formula; space group; system; functional; remark; result
β-gallia; -; Zr–Zn complex (Zr_Ga–Zn_Ga), charge +1, spin 1/2, on the Ga site with 4 O at a mean 1.84 Å and the Ga site with 6 O at a mean 2.00 Å, about C1 symmetry, nucleus: Ga with 4 O at 1.83 to 1.88 Å, 3.25 Å from the atom with the most spin; PBEsol on HSE06 geometries; the isotropic part lacks core polarization; "isotropic ⁶⁹Ga hyperfine coupling a -29.5 MHz; axial ⁶⁹Ga hyperfine coupling b (A∥ = a + 2b) 0.80 MHz"
clean (110) surface of RuAl; -; "surface Ru atom (bonded to 6 Al and 4 Ru, and to Ru of the adsorbate; level with the adsorbate-free surface's top heavy atom) beside intact adsorbed RuCp2, adsorbed at an areal density of 1.00/nm²"; RPBE ΔSCF on r2SCAN+rVV10 geometries; "its lab check passed, but had no case like this; partly dissociated, with a bond stretched by over 18%; its calibration, in a metal, may not carry over; at best metastable, as a reacted form is lower"; core-level Ru 3d5/2 binding energy (from the Fermi level, calibrated to one measured line) 278.87 eV
Al(CH3)2Cl on Al/Sc-terminated Al3Sc(111) at an initial Al adatom coverage of 16.4 × 10¹⁴ cm⁻²; -; 1.16 nm² surface supercell; rev-vdW-DF2; "this method missed its lab check on clean surfaces; the surface itself rearranges; an adsorbed state may be short-lived; it binds differently on the clean surface"; change in adsorption energy from the clean surface (positive if weaker) 0.02 eV
reaction Ru(hfac)2(CO)2(g) + BH3(g) → Ru(s) + BH2OC(CF3)(CHC(CF3)(O))(g) + Hhfac(g) + 2 CO(g); -; Hhfac: hexafluoroacetylacetone (enol), hfac: hexafluoroacetylacetonate; ωB97M-V with measured sublimation enthalpies; this method missed its lab check; reaction enthalpy at 298 K -0.59 eV
bond-breaking step IrCl(CO)3* → Ir(CO)3* + Cl* on silicon-precovered iridium (111), 7.8 Si nm⁻²; -; 1.03 nm² surface supercell; harmonic transition-state theory on rev-vdW-DF2; "this method missed its lab check on clean surfaces' barriers; the surface itself rearranges; may be too fast, as any rise to the separated fragments isn't counted"; log10 of the reaction probability per collision from the gas (300 °C) 0.0
α-quartz silicon dioxide; -; vacancy–C complex (V_O–C_Si), M_tot = 0 μ_B at q = +2, M_tot = 1 μ_B at q = +1, metastable state at q = +2; HISS + one-dimensional multiphonon theory with HSE06 coupling; "one charge is never the lowest (negative U); the carrier changes its orbital on the way; one vibration describes it poorly; from an extrapolated curve; other routes probably dominate; such values missed their lab check badly, and real capture can be far faster"; direct multiphonon capture cross-section at 300 K (electron capture at charge +2) 1.4e-15 cm²
orthorhombic (Pca2_1) ZrO2(111) ferroelectric capacitor with Ru(0001) electrodes at zero bias; -; 6 cation planes thick, hcp Ru strained to fit the film, abrupt single-domain model, polarization counted from cubic fluorite, with 1 O added for each outermost cation at its top interface, at the bottom electrode; PBEsol on r2SCAN+rVV10 geometries; "the same calculation in r2SCAN+rVV10 missed its lab check; includes any change in the interface's bonding"; change in the electron barrier on polarization switching (pointing away from the electrode minus toward it) -0.28 eV
amorphous indium gallium zinc oxide with an atomic ratio of In:Ga:Zn = 2:1:2; -; hydroxyl's O at interstitial H (charge +1); LAK on r2SCAN geometries; "such values missed their lab check; a learned potential made the glass; some sites aren't minima in HSE06; some sites include a lasting rearrangement of the glass"; "size of the quadrupole coupling C_Q of ¹⁷O (mean over the 6 sites where it's bonded to 2 In and 1 Zn) 4.80 MHz; size of the quadrupole coupling C_Q of ¹⁷O (mean over the 4 sites where it's bonded to 1 In and 1 Zn) 5.64 MHz; size of the quadrupole coupling C_Q of ¹⁷O (mean over the 4 sites where it's bonded to 1 In and 2 Zn) 5.99 MHz"
reaction Mo((CH3)3CN)2(N(CH3)2)2* → Mo(CH3C(CH2)(CH3)N)((CH3)3CN)(N(CH3)2)2* + H* on Mo(321) precovered with 5.4 CH3 per nm²; -; 1.67 nm² surface supercell; optB88-vdW//rev-vdW-DF2; "the same calculation in rev-vdW-DF2 missed its lab check on clean surfaces' barriers; the layer rearranges into a higher form than its reference, and a lower one may exist; an adsorbed state may be short-lived; the search may have missed a lower arrangement of the layer"; activation barrier from the adsorbed reactant 0.62 eV
zincblende GeSi; #216; Cu dopant on a Ge site; DD-RSH-CAM; "a charge may not be stable; this method missed its lab check on levels"; "zero phonon line (electron capture at charge 0) 0.68 eV; relaxation energy (electron capture at charge 0) 0.18 eV; mean phonon energy (electron capture at charge 0) 31 meV; lower bound on the Huang Rhys factor (electron capture at charge 0) 5.6; classical barrier to nonradiative capture (electron capture at charge 0) 0.35 eV; emission peak if radiative (electron capture at charge 0) 0.50 eV"
germanium; -; S-vacancy complex (V_Ge–S_Ge), lowest formation energy configuration for each q; HSE; the spin is unsure; "transition level above valence band (+1/0) 0.03 eV; pressure coefficient of the transition level's height above the valence band (+1/0) -4 meV/GPa; pressure coefficient of the transition level's depth below the conduction band (+1/0) 54 meV/GPa"
hydroxylated monoclinic ZrO2 (-111) facet with 4.5 μ-OH groups per nm²; -; "surface Zr atom (bonded to 7 O, and to O of the adsorbate; 1.2 Å below the adsorbate-free surface's top heavy atom) beside intact adsorbed RuCpEt(CO)2, adsorbed at an areal density of 0.75/nm²"; PBEsol ΔSCF on r2SCAN+rVV10 geometries; "its lab check passed, but had no case like this; its calibration, in a metal, may not carry over; less sure for a transition metal in a compound"; core-level Zr 3d5/2 binding energy (from the vacuum level of the adsorbate-free surface, calibrated to one measured line) 186.25 eV
indium interstitial in amorphous WO3; -; charge state +3, averaged over cells; HSE06 on r2SCAN geometries; "not checked against measurements; a learned potential made the glass; may be too low, as a lower state was found"; barrier to migrate 10 Å from its lowest site 2.64 eV
reaction 5 Ti(N(CH3)2)4(g) + 2 Si2Cl6(g) → Ti5Si4(s) + 20 CH3NCH2(g) + 4 H2(g) + 12 HCl(g); -; -; ωB97M(2) with measured sublimation enthalpies and rev-vdW-DF2's formation energy of the solid; the same calculation in ωB97M-V missed its lab check; reaction enthalpy at 298 K 30.09 eV
Be_i in a-SiN:H ([H] = 20 at.%); -; q = 0, ensemble mean over amorphous models, lowest-energy site in each; HSE06 on r2SCAN geometries; "not checked against measurements; the glass is a bond-switching model; the glass settled further in some cells; the guest binds to a flaw of the glass in some cells"; solution energy (against a free Be atom) -4.97 eV
the reaction SiH2Cl2* → SiHCl2* + H* on Ru/Si-terminated CsCl-type RuSi(110) precovered with 14.4 Si per nm²; -; 0.97 nm² cell; r2SCAN+rVV10//rev-vdW-DF2; "not checked against measurements; the surface itself rearranges"; reaction energy (each species adsorbed separately) -0.37 eV